FeGe2 in I4/mcm / DFT-PBE (remark: in its own antiferromagnetic order) / total magnetic moment per atom 0.0 μB/atom
C15 TaCo2 / optB86b-vdW / total magnetic moment per atom 0.2 μB/atom
manganese bismuth telluride in R-3m / SCAN (remark: in its own antiferromagnetic order) / total magnetic moment per atom 0.0 μB/atom
C15 ZrFe2 in Fd-3m / optB88-vdW / total magnetic moment per atom 1.0 μB/atom [observed: saturation moment per atom = 1.04 μB (cubic Laves, polycrystal, 4.2 K, saturation magnetization)]
Cu3Au-type ScPt3 / r2SCAN0 / total magnetic moment per atom 0.1 μB/atom
terbium iron garnet in Ia-3d / PBE0 (remark: 4f moments left out) / total magnetic moment per atom 0.2 μB/atom [observed: saturation moment per atom = 0.91 μB (garnet)]
mercury chromium selenide in Fd-3m / r2SCAN+rVV10 / total magnetic moment per atom 0.9 μB/atom [observed: saturation moment per atom = 0.806 μB (spinel)]
Nb in Im-3m / vdW-DF3-opt2 / total magnetic moment per atom 0.0 μB/atom